DFT results

When BaMgC2N4 (No. 10) is calculated with PET-OMAD-S (machine-learned potential) (remark: doubtful: the cell and its end members may not have kept one structure), the energy of mixing from MgCN2 and BaCN2 in the R-3m structure is 88.15 meV/atom.

When Ba3MgC4N8 (R-3m) is calculated with WC (remark: doubtful: it includes the strain energy of another functional's geometry), the energy of mixing from MgCN2 and BaCN2 in the R-3m structure is 73.98 meV/atom.